DFT results

PET-OMat-S (machine-learned potential) gives the neutral point defect As_Si (site 1 of 2) in La8Si5As (space group No. 82) (28-atom cell, from the pure elements) a defect formation energy of -1.63 eV. HSE06 predicts that the point defect Mg_Al (site 3 of 3) in ordered In0.25Al0.75P0.25As0.75 (space group No. 25) (1 in 12) has a theoretical width of the largest electronic gap close to E_F of 1.842 eV and a theoretical energy gap between occupied and unoccupied states of 0.000 eV.